Computed values

| Formula | Space group | System | Theory | Remark | Defect formation energy [eV] |
|---|---|---|---|---|---|
| In8Te3Se4S | P3m1 | neutral In vacancy (site 4 of 8), 48-atom cell, from the pure elements | mBEEF | doubtful: it includes the strain energy of another functional's geometry | 2.81 |